NiIrSi (F-43m) by DFT-r2SCAN -> E_form -0.58 eV per atom
LiSn2VO6 (P21/c) by r2SCAN+U -> E_form -2.02 eV per atom
HoPdGa₄ (#63), ion: H, by: interstitial, directions: 1 by a learned potential (on structures that it relaxed and DFT didn't) -> MLFF-predicted migration energy Em of H_i along the easiest route 0.15 eV
In4AsP3 (Amm2) by DD-r2SCANH with spin-orbit coupling -> theoretical bandgap energy 1.17 eV
IrIn (313̄) (#12) by DFT-r2SCAN -> γ_surf 1.39 J m-2
Zr₂CuAs (100) (#11) by DFT-r2SCAN -> γ_surf 1.41 J m-2
Bi₂InTe₄ (#166) by DFT (LDA) -> modulus of rigidity 16 GPa, Young's modulus 43 GPa
YGa7(BF4)8 (I-42m) by DFT-r2SCAN -> mass density 2.51 g cm⁻³, energy relative to competing phases 123 meV/atom, E_coh 4.74 eV per atom
Nd₄Cu₂O₇ (201) (#12) by DFT-r2SCAN (remark: may be polar) -> γ_surf 1.21 J m-2
WRu₂ (#141) by DFT-r2SCAN -> volume 14.3 Å^3/atom
ordered GeTe₀.₅Se₀.₅ (#166) by r2SCAN+rVV10 -> E_form -0.08 eV per atom
ordered GaSe₀.₅S₀.₅ (#164) by DFT-HSE06 -> Eg (HSE06, freestanding monolayer) 3.14 eV
LaP3O9 (C2221) by DFT-r2SCAN -> incompressibility 69 GPa
antimony(III) phosphate (SbPO₄) (#11) by vdW-DF-cx -> magnetization M 0.00 μB/atom
MgFe₄₈Sn₁₅ (#42) by DFT-r2SCAN -> E_form 0.07 eV per atom
Ca4Au3Ga (Pmm2), (012) surface by the study of adsorption in HSE06+D4 (starting from r2SCAN's structures) -> ΔE_ads of H (HSE06-D4) -0.743 eV
Hf5Sn3 (P63/mcm), (10-10) surface by DFT-r2SCAN -> γ_surf 1.58 J m-2
Ba₄ZrO₆ (#167), vanadium substituting for Zr by the study of a defect in HSE06 (with r2SCAN's lattice and size correction) -> donor level below the CBM (HSE06) 2.54 eV, defect acceptor ionization energy EA − EV calculated with HSE06 2.78 eV, HSE06-calculated depth ΔE of the deepest defect level from the closer of Ec and Ev 2.04 eV
Sr₇Cu₈CoO₁₆ (#8) by r2SCAN+U -> modulus of rigidity 61 GPa, Young's modulus 154 GPa
Sr2CuO2Cl (R-3m) by DFT-r2SCAN -> E_form -2.38 eV per atom
SrGa₂Te₂Se₂ (#70) by DFT-HSE06 -> theoretical bandgap energy 2.00 eV
HfNiSi (Pnma), (112) surface, no spin by DFT-r2SCAN -> workfunction 4.29 eV
lanthanum(III) formate (La(HCO₂)₃) (#160) by r2SCAN+rVV10 -> magnetization M 0.00 μB/atom
NbNiB₂ (#62) by DFT-r2SCAN -> volume 9.6 Å^3/atom
Ca₄PtO₆ (#167) by r2SCAN (on a learned potential's structures, which DFT didn't relax again where its forces were small, with any size correction from that potential's own relaxations) -> copper interstitial migration energy along the most favorable pathway 0.575 eV
AgGaSeS (#9) by DFT-HSE06 -> magnetization M 0.00 μB/atom
Ag₁₆Zn₈MoSi₇O₃₂ (#1) by DFT-r2SCAN -> E_form -1.54 eV per atom
HfZrSeS5 (Pm), (001) surface by DFT-r2SCAN -> γ_surf 0.04 J m-2
double perovskite La₂MgGeO₆ by DFT-HSE06 -> min[E_CB2(k) − E_CB1(k)] for k near the CBM (HSE06, up to 5 eV) 0.02 eV
Y₅Te₇ (#12) by r2SCAN+rVV10 -> mean surface energy of the equilibrium morphology 0.52 J m-2, surface area fraction of the dominant form on the equilibrium crystal shape 54 %, Wulff shape flatness 1.09, elongation of the equilibrium morphology 1.15, degree of sphericity of the equilibrium crystal habit 0.85, 5 nm particle formation energy -1.519 eV per atom
Y₂Ir₂Cu (#71) by DFT-r2SCAN -> volume 19.5 Å^3/atom
Mg₂CdS₃ (#36) by DFT-r2SCAN -> volume 23.5 Å^3/atom